Computed values

formula, symmetry, system, functional, remark, result
reaction Al(CH3CH(CH2)CH3)I2* → Al(CH3CH(CH2)CH3)I* + I* on Al/Cu-terminated θ-CuAl2(101), -, -, optB88-vdW//rev-vdW-DF2, this method puts whole depositions too far uphill, reaction energy (each species adsorbed separately) -0.04 eV
hexagonal VN, "P-6m2, no. 187", silicon atom occupying a vanadium lattice site, PBEsol on r²SCAN geometries, not checked against measurements, solution energy (against bulk Si and bulk V) 3.55 eV
the aqueous cleavage of the B-N bond of B(NH2)2-NHB(NH2)2 (a cluster model of boron nitride) by acid hydrolysis with H3O⁺, -, "3 further explicit waters, etchant at 1 mol/L, associative path", ωB97M-V/SMD//B3LYP-D4, this method missed its lab check, "Gibbs energy of the reactant complex relative to the separated reactants (25 °C) -6.1 kJ/mol; Gibbs energy of the first transition state relative to the separated reactants (B-O forms, 25 °C) 22.3 kJ/mol; Gibbs energy of the first intermediate relative to the separated reactants (adduct, 25 °C) 11.2 kJ/mol; Gibbs energy of the second transition state relative to the separated reactants (H transfer, 25 °C) 15.3 kJ/mol; Gibbs energy of the second intermediate relative to the separated reactants (adduct, 25 °C) -22.9 kJ/mol; Gibbs energy of the third transition state relative to the separated reactants (H transfer, 25 °C) -17.4 kJ/mol"
monoclinic ZrO2, -, "nickel atom occupying a zirconium lattice site, charge +2, spin 1, about C1 symmetry, nucleus: Zr with 7 O at 2.03 to 2.38 Å, 2.38 Å from the atom with the most spin", DD-PBE0 on HSE06 geometries, "hardly checked against measurements for such a metal; a lower, rearranged state exists; the isotropic part lacks core polarization", axial ⁹¹Zr hyperfine coupling b (A∥ = a + 2b) -0.43 MHz
Cu diffusion along the Σ5 (310)[001] symmetric tilt grain boundary in fcc Rh, -, -, r²SCAN, this method missed its lab check, segregation energy from its most stable site in bulk Rh (negative if bound) -0.16 eV
orthorhombic (Pca2_1) Hf0.5Zr0.5O2(001) ferroelectric capacitor with O-terminated RuO2(100) electrodes at zero bias, -, "8 cation planes thick, ordered alloy, rutile RuO2 strained to fit the film, abrupt single-domain model, polarization counted from cubic fluorite, with 1/2 N added for each outermost cation at its top interface, at the bottom electrode", r²SCAN+rVV10, this method missed its lab check; sensitive to spin; includes any change in the interface's bonding, change in the electron barrier on polarization switching (pointing away from the electrode minus toward it) 1.65 eV; effective screening length 0.168 Å
2H-AlN, -, "arsenic atom occupying an aluminum lattice site, N↑ − N↓ equivalent to 0 μB at q = 0 and 1 μB at q = -1", DD-r²SCAN, "one charge is never the lowest (negative U); the carrier changes its orbital on the way; such barriers missed their lab check, and real ones can be far lower", Marcus capture barrier (electron capture at charge 0) 0.00 eV; Marcus capture barrier (hole capture at charge -1) 1.81 eV
a-In-Ga-O (cation ratio In:Ga = 2:1), -, "Ga atom (bonded to 5 O at 1.91 to 2.03 Å), undefected host, quenched structure no. 4", HSE06 on r²SCAN geometries, such values missed their lab check; a learned potential made the glass, quadrupole coupling C_Q of ⁷¹Ga 13.3 MHz
a-In-Zn-O (cation ratio In:Zn = 1:5), -, "O atom (bonded to 3 In and 1 Zn; 2.78 Å from the defect) at an O vacancy holding one H (charge +1; as H on metal; the missing O was bonded to 2 In and 2 Zn; nearest metals Zn at 2.0 Å, In at 2.2 Å, Zn at 2.3 Å, In at 2.4 Å and In at 2.8 Å)", HSE06 on r²SCAN geometries, such values missed their lab check; a learned potential made the glass, quadrupole coupling C_Q of ¹⁷O -2.26 MHz
solid Pt(C10H5F7NO)2 (C10H5F7NO has SMILES [O-]C(=Cc1ccccn1)C(F)(F)C(F)(F)C(F)(F)F), -, "molecular crystal, sp. gr. P21/c, Z(primitive) = 2, assumed isotypic with the Pd analogue", rev-vdW-DF2, "this method missed its lab check on differences between like compounds; melting and decomposition are ignored; this method overstates metal-organics' vapor pressures, on average over tenfold; a very soft mode may overstate the entropy and pressure; this functional's sublimation energies depend on the pseudopotentials", log10 of the vapor pressure in Pa (25 °C) -9.3; log10 of the vapor pressure in Pa (175 °C) -0.1; log10 of the vapor pressure in Pa (225 °C) 1.8; log10 of the vapor pressure in Pa (275 °C) 3.3; sublimation temperature at a vapor pressure of 1 Torr 509 K
a-Ga-Zn-O (cation ratio Ga:Zn = 1:5), -, O atom (of those within 4 Å) whose 1s level changes most at an O vacancy (charge +2), r²SCAN with half a core hole, such values missed their lab check; a learned potential made the glass; some sites include a lasting rearrangement of the glass, "shift of the centroid of the O K-edge absorption (relative to the same atom without the defect, mean over 29 sites) -0.03 eV; shift of the centroid of the O K-edge absorption (relative to the same atom without the defect, lowest of 29 sites) -0.36 eV; shift of the centroid of the O K-edge absorption (relative to the same atom without the defect, highest of 29 sites) 0.41 eV; scatter (1σ) of the shift of the centroid of the O K-edge absorption (over 29 sites) 0.20 eV; shift of the centroid of the O K-edge absorption (relative to the same atom without the defect, mean over the 5 sites where it's bonded to 1 Ga and 2 Zn) 0.05 eV; shift of the centroid of the O K-edge absorption (relative to the same atom without the defect, mean over the 12 sites where it's bonded to 1 Ga and 3 Zn) -0.04 eV"
"amorphous SiO2 (OH/Si = 1/6, modeled as Si36O75H6)", -, "reaction Si-OH + H2S → Si-SH + H2O of one molecule with one Si-OH bond, attack at Si 4-fold coordinated by O, leaving O linked to 1 H and 1 Si with a 118° bond angle, one 1.62 Å bond chosen for low product energy", r²SCAN+rVV10, "barely checked against measurements; the glass is a bond-switching model; probably about 0.2 eV too low, to judge by coupled cluster on molecules", transition-state energy (relative to the free gas and the empty glass) 1.46 eV; activation barrier (from the molecule's lowest state beside the bond) 2.11 eV
tetragonal ZrSiO4, "I41/amd, no. 141", "lanthanum atom occupying a zirconium lattice site, N↑ − N↓ equivalent to 1 μB at q = 0 and 0 μB at q = -1", DD-r²SCAN, such values missed their lab check, vertical emission energy if radiative (electron capture at charge 0) 4.83 eV; vertical photoionization energy (electron release from charge -1) 7.47 eV; vertical emission energy if radiative (hole capture at charge -1) 0.21 eV; vertical photoionization energy (hole release from charge 0) 2.85 eV
cubic ZrN, "Fm-3m, no. 225", hafnium atom occupying a zirconium lattice site, r²SCAN, not checked against measurements, solution energy (against bulk Hf and bulk Zr) 0.08 eV
Si(110) surface with all other sites capped by H, -, "band of the Ge-H stretch of GeH2 bonded to Ge and Si (2 modes per cell) at the reacting site after the step Ge2H6(g) → Ge2H5* + H* (at two bonded surface atoms (bare Si and bare Si)), in-plane cell area of 1.3 nm²", rev-vdW-DF2, the product may have lower forms, mean length of the stretching bonds 1.545 Å
"β-Ga2O3(010), hydroxylated, terminal OH 5.8 nm⁻², bridging OH 5.8 nm⁻²", -, "reaction O-H* + In(acac)3 → O-In(acac)2* + Hacac (first ligand exchange), A = 1.37 nm² per surface cell", ωB97M-V//r²SCAN+rVV10, not checked against measurements; a bond of the adsorbed molecule has already changed, adsorption energy before reaction (negative if bound) -2.48 eV
"clean In2O3(111), bixbyite (D5_3) structure", -, "ligand transfer O* + SOF2 → O-SOF* + F*, which hands F to a top In atom (originally bonded to 5 O), surface area of 1.78 nm² per cell", HSE06-D3(BJ)//r²SCAN+rVV10, not checked against measurements; a higher saddle may lie on the way; a ligand has nearly transferred in the adsorbed state, activation barrier (from the adsorbed state) 1.14 eV; overall barrier (largest rise from any state to a later one) 1.14 eV
gas-phase dissociation NbCl5(OMe2)⁺ → NbCl5⁺ + Me2O, -, -, ωB97M-V//ωB97X-D3(BJ), not checked against measurements, dissociation energy at 0 K 1.44 eV
thallium-doped 4H-SiC (P6_3mc) containing 1.3×10²¹ cm⁻³ of substitutional Tl_Si (2.78% of that sublattice), -, "ordered array of neutral impurities on hexagonal (h) sites, 4 nearest-neighbor C, pure host's r2SCAN lattice, local symmetry 3m, spin-orbit coupling neglected", HSE06 on r²SCAN geometries, not checked against measurements, calculated band gap of the undoped host 3.137 eV
clean Cu(111), -, "surface Cu atom (bonded to 9 Cu, and to Zr of the adsorbate; 0.1 Å above the adsorbate-free surface's top heavy atom) beside intact adsorbed Zr(NMe2)4, coverage 0.67 × 10¹⁴ cm⁻²", r²SCAN ΔSCF on r²SCAN+rVV10 geometries, "its lab check passed, but had no case like this", "core-level Cu 2p3/2 binding energy (from the Fermi level, calibrated to one measured line) 932.64 eV; core-level Cu 2p3/2 binding-energy shift (relative to the substrate's own line) -0.17 eV; initial-state part of the Cu 2p3/2 shift (relative to the substrate's own line) -0.24 eV; final-state (screening) part of the Cu 2p3/2 shift (relative to the substrate's own line) 0.07 eV"
baddeleyite-type HfO2, -, "yttrium–tantalum complex (Y_Hf–Ta_Hf), defect charge of 0", r²SCAN, -, Bader charge of O (one atom 4.2 Å from the defect's centre) -1.35 e
Bi atom inserted into amorphous TiN, -, "relaxed from the largest voids, site-averaged", RPBE on r²SCAN geometries, not checked against measurements; a learned potential made the glass, solution energy (against bulk Bi) 2.37 eV
P_Si + H near the 4H-SiC/SiO2 interface (polar faces), -, 0.8 Å into the 4H-SiC from its (0001) silicon-face interface with SiO2 (interface 1), HSE06, one site in one model, "net spin moment (charge state +1) 1 μB; largest Hirshfeld spin of one atom, on C (charge state +1) 0.65 μB"
Ir(111) surface with a (2×2) overlayer of O in fcc hollows at 0.25 ML coverage, -, "band of the symmetric Ru-C stretch of CH bonded to two C and Ru (one mode per cell) at the reacting site after the step RuCp2 → C10H9Ru* + H* (RuCp2 dissociates at a C-H bond of a ring), in-plane cell area of 1.0 nm²", GGA-PBEsol, the product may have lower forms, mean length of the stretching bonds 2.199 Å